DFT results

crystal; symmetry; method; off-diagonal fraction κOD/κL at 300 K from phonon Boltzmann transport at the HSE06 level [%]; lattice thermal conductivity anisotropy ratio κ_max/κ_min at 300 K (BTE, HSE06); lowest directional lattice thermal conductivity at 300 K from the Boltzmann transport equation with HSE06 [W/m·K]; average phonon linewidth as a percentage of frequency at 300 K from a BTE calculation at the HSE06 level [%]; Tr(κph)/3 at 300 K at the HSE06 level [W/m·K]
ZnInAsTe; R3m; Boltzmann equation in the hybrid HSE06; 0.49; 1.22; 10.90; 1.46; 12.49